HSE06 gives Mn3HgTe4 [P1] (+3% uniaxial strain along [010], other dimensions held) a theoretical band gap of 1.8 eV.

HLE17 predicts that CsLiZnSe$_{2}$ [I$\bar{4}$m2, #119] has a mean electron mass of 0.28 electron masses.

PBEsol gives Ca$_{4}$ScGa$_{5}$O$_{13}$ [I$\bar{4}$, #82] (remark: doubtful: the cells may differ in a second way, such as a distortion that only some of them made, so their differences needn't come from the stated change) a shear modulus (Hill average) of 11.19 GPa and a Young's modulus (Hill average) of 29.96 GPa.

HSE06 gives CaYIr$_{4}$ [F$\bar{4}$3m, #216] an energy of formation of -0.7 eV per atom.

N12-SX gives MgSnSe2 [P-3m1] a theoretical smallest direct gap of 0.870 eV.

SOGGA11 predicts that CaO$_{2}$ (calcium peroxide) [C2/c, #15] (under uniaxial strain of +1% in the [010] direction) has a mean electronic relative permittivity of 3.228 and a long-wavelength refractive index (mean over directions) of 1.797. In experiments on unstrained CaO2 (tetragonal, I4/mmm), the refractive index is 1.895 (at 589 nm).

r²SCAN gives InTe (indium monotelluride) [Immm, #71] a highest zone-centre vibration of the computed cell of 163.9 cm⁻¹.

PBEsol predicts that PbCdSSe [P3m1, #156] has an elastic constant C13 of 36.52 GPa, an elastic constant C33 of 75.04 GPa, an elastic constant C44 of 14.17 GPa, a Poisson's ratio (Hill average) of 0.350, a longitudinal speed of sound in a polycrystal of 3.299 km/s and a transverse speed of sound in a polycrystal of 1.584 km/s.

r²SCAN predicts that Ti$_{2}$GaP [Cmcm, #63] (fixed Zr$_{2}$GaP cell) has a lowest optical phonon at the zone centre (negative if imaginary) of 77.40 cm⁻¹.

r²SCAN predicts that rhombohedral aluminum carbide has a lowest optical phonon at the zone centre (negative if imaginary) of 179.6 cm⁻¹, a mean electronic relative permittivity of 7.239, a long-wavelength refractive index (mean over directions) of 2.691 and a birefringence (extraordinary less ordinary index) of 0.201. When it is measured, the refractive index is 2.7 (hexagonal, at 589 nm).

HSE06 gives Cs2PbZnF6 [Fm-3m] a theoretical smallest direct gap of 6.476 eV.

HSE06+D3(BJ) predicts that LiS$_{8}$ [C2/m, #12] has a volume of 20 Å³ per atom.